First-principles data

| Crystal | Symmetry | Functional | Result |
|---|---|---|---|
| Y2NiIrIn4 | Amm2 | DFT (r2SCAN) | density of states at the Fermi level with spin-orbit coupling 0.54 per eV per atom |
| Sc$_4$GaCBi | Cmcm | DFT (r2SCAN) | density of states at the Fermi level with spin-orbit coupling 0.11 per eV per atom |
| Hf$_6$Co$_{16}$Si$_7$ | Fm-3m | DFT (r2SCAN) | density of states at the Fermi level with spin-orbit coupling 0.39 per eV per atom; cohesion energy calculated with SO coupling 5.53 eV/atom |
| CaAu2Sn2 | P4/nmm | DFT (r2SCAN) | density of states at the Fermi level with spin-orbit coupling 0.33 per eV per atom |